DFT results

PET-OMAD-S+D3(BJ) (machine-learned potential) gives GaAlP2 in P-4m2 (on the lattice of GaAlAs2) a bulk modulus B_0 of 52 GPa. PW91 gives Pd2GeSi in P2_1/m a density of electronic states g(E) within roughly 0.2 eV on either side of the Fermi level of 0.281 states/eV per atom. PBEsol gives TaWAl6 in P-6m2 a density of electronic states g(E) within roughly 0.2 eV on either side of the Fermi level of 0.610 states/eV per atom. HSE06@PBE predicts that a sheet of SnSSe (remark: doubtful: the step to a band edge, which was taken from another method's bands, may not hold here) has a VBM depth below vacuum of 6.2 eV. PBE+U predicts that KNiSnO4 in Pnma has a net spin moment of 0.0 μB per atom. rev-vdW-DF2 gives Sn4SSeTe6 in Pm a V/N of 30 Å^3/atom. RPBE+D3 gives CdZnGe2O6 in R3 (constrained to the CdZnSn2O6 lattice) a theoretical band-gap energy of 0.7 eV. PBE+U gives Mg3MnGe2O8 in P2_1/c a V/N of 12 Å^3/atom.